DFT results

crystal & symmetry & case & method & remark & result \\
\hline
cubic BP & - & Mn_B center & DFT-HSE06 & this method missed its lab check on levels & emission width at 300 K (hole capture at charge -1) 0.23 eV \\
zinc-blende ZnS & F-43m & Bi on S's site & DD-RSH-CAM & this method missed its lab check on levels & emission width at 300 K (hole capture at charge -1) 0.37 eV \\
cubic ordered AlSb0.125As0.875 & F-43m & P_Al center, ordered-alloy host, Wyckoff position 16e, coordinated by 3 As and 1 Sb (mean bond length 2.49 Å) & DD-RSH-CAM & - & emission width at 300 K (electron capture at charge +2) 0.26 eV \\